First-principles data

Sc2RhAl (P4/mmm) | r²SCAN | mean Bader atomic volume of scandium 11.2 Å^3 | mean Bader atomic volume of rhodium 26.8 Å^3 | mean Bader atomic volume of aluminum 22.3 Å^3